{"formula": "Nb2V", "sg": "P-3m1", "xc": "optB88-vdW", "volume [Å³/atom]": 16.6}
{"formula": "Pd3SeTe", "sg": "R3", "xc": "optB88-vdW", "volume [Å³/atom]": 20.5}